Simulation summary

CH3NCH2_ads → CH3NCH_ads + H_ads on aluminum-terminated NiAl(100) by rev-vdW-DF2 => TS C···H distance (bond cleavage) 1.56 angstrom, absolute value of the transition-state imaginary frequency, frozen slab 726 cm-1, q_ads(TS), net Bader charge -1.57 e, ZPE correction to the forward barrier -0.16 eV